DFT results

Ge(100)-(2×1), with one F on each dimer atom, etch step (*Ge)2(*GeF)GeF + Cl2(g) → (*Ge)2GeClF + *GeClF (Cl2 breaking the Ge-Ge dimer bond), 1.28 nm² cell / r2SCAN+rVV10 (remark: a state is metallic, and so sensitive to the k-mesh) / Ge-Cl bond length at the saddle point, shorter of two new bonds 2.44 angstrom / Ge-Cl distance at the TS (longer of the two bonds formed) 3.25 angstrom / TS bond distance of the Cl–Cl bond cleaved in the reaction 2.23 angstrom / TS bond distance of the Ge–Ge bond cleaved in the reaction 2.72 angstrom / TS imaginary frequency (lower bound) 221 cm⁻¹